Ti2N (dititanium nitride) [#136], one S atom captured by the N monovacancy, S next to 6 Ti by PBEsol on rescaled r²SCAN geometries (remark: not checked against measurements; the lowest interstitial has a host atom off its site, which may take a high barrier to reach; in the undisturbed crystal it would dissolve less, bind to vacancies more strongly and perhaps move faster) -> binding energy of interstitial S to the vacancy (positive if they attract, without zero-point energy) 2.02 eV, binding energy of interstitial S to the vacancy (positive if they attract, with zero-point energy from r2SCAN) 2.02 eV
AlTiN2 [#141], one S atom captured by the Al monovacancy, S next to 2 N, one Ti atom moved from its own site to a site of Al by r²SCAN+rVV10 on rescaled r²SCAN geometries (remark: not checked against measurements; the small cell strains the interstitial, raising its energy; the lone vacancy reconstructs, with one Ti atom moved from its own site to a site of Al) -> binding energy of interstitial S to the vacancy (positive if they attract, without zero-point energy) 1.21 eV, binding energy of interstitial S to the vacancy (positive if they attract, with zero-point energy from r2SCAN) 1.22 eV
RhSi [Pnma], S trapped at a vacancy of Si, S next to 6 Rh and 2 Si by r2SCAN (remark: not checked against measurements) -> binding energy of interstitial S to the vacancy (positive if they attract, without zero-point energy) 5.34 eV, binding energy of interstitial S to the vacancy (positive if they attract, with zero-point energy) 5.36 eV
Pt (platinum) [#225], S–vacancy complex, S next to 8 Pt by r2SCAN (remark: not checked against measurements; run without spin, though r2SCAN would give the crystal moments; the small cell strains the interstitial, raising its energy) -> binding energy of interstitial S to the vacancy (positive if they attract, without zero-point energy) 1.90 eV, binding energy of interstitial S to the vacancy (positive if they attract, with zero-point energy) 1.94 eV
Ti5Si3 (pentatitanium trisilicide) [#193], one S atom captured by the Ti monovacancy, the lowest of the inequivalent Ti sites, S next to 5 Ti by RPBE on rescaled r²SCAN geometries (remark: not checked against measurements; includes the vacancy's move to another kind of site; a site further from the vacancy may bind it more) -> binding energy of interstitial S to the vacancy (positive if they attract, without zero-point energy) -0.47 eV, binding energy of interstitial S to the vacancy (positive if they attract, with zero-point energy from r2SCAN) -0.46 eV
TiC [Fm-3m], S trapped at a vacancy of C, S next to 6 Ti by r²SCAN+rVV10 on rescaled r²SCAN geometries (remark: not checked against measurements; the lowest interstitial has a host atom off its site, which may take a high barrier to reach; in the undisturbed crystal it would dissolve less, bind to vacancies much more strongly and perhaps move faster) -> binding energy of interstitial S to the vacancy (positive if they attract, without zero-point energy) 4.33 eV, binding energy of interstitial S to the vacancy (positive if they attract, with zero-point energy from r2SCAN) 4.33 eV
AlSc [#221], one S atom captured by the Al monovacancy, S next to 1 Al and 4 Sc by r²SCAN+rVV10 on rescaled r²SCAN geometries (remark: not checked against measurements) -> binding energy of interstitial S to the vacancy (positive if they attract, without zero-point energy) 1.50 eV, binding energy of interstitial S to the vacancy (positive if they attract, with zero-point energy from r2SCAN) 1.51 eV
Al3Ni2 [#164], one S atom captured by the Ni monovacancy, S next to 7 Al by r2SCAN (remark: not checked against measurements; the lowest interstitial has a host atom off its site, which may take a high barrier to reach; in the undisturbed crystal it would dissolve less, bind to vacancies more strongly and perhaps move faster) -> binding energy of interstitial S to the vacancy (positive if they attract, without zero-point energy) 1.41 eV, binding energy of interstitial S to the vacancy (positive if they attract, with zero-point energy) 1.41 eV
WN [Pm-3m], S trapped at a vacancy of N, S next to 4 W and 8 N by PBEsol on rescaled r²SCAN geometries (remark: not checked against measurements; the lowest interstitial has a host atom off its site, which may take a high barrier to reach; in the undisturbed crystal it would dissolve less, bind to vacancies more strongly and perhaps move faster) -> binding energy of interstitial S to the vacancy (positive if they attract, without zero-point energy) 3.49 eV, binding energy of interstitial S to the vacancy (positive if they attract, with zero-point energy from r2SCAN) 3.49 eV
ZrSi2 (zirconium disilicide) [#63], one S atom captured by the Zr monovacancy, S next to 2 Si and 5 Zr, host Si displaced off the lattice sites by r²SCAN+rVV10 on rescaled r²SCAN geometries (remark: not checked against measurements) -> binding energy of interstitial S to the vacancy (positive if they attract, without zero-point energy) 2.43 eV, binding energy of interstitial S to the vacancy (positive if they attract, with zero-point energy from r2SCAN) 2.43 eV
MoSi2 (moly disilicide) [#139], one S atom captured by the Mo monovacancy, S next to 5 Si by RPBE on rescaled r²SCAN geometries (remark: not checked against measurements) -> binding energy of interstitial S to the vacancy (positive if they attract, without zero-point energy) 4.55 eV, binding energy of interstitial S to the vacancy (positive if they attract, with zero-point energy from r2SCAN) 4.58 eV